DFT results

Sn₄WSiO₉ (#82) was studied in DFT (r2SCAN), where its net magnetic moment μ equals 0.00 μB per atom.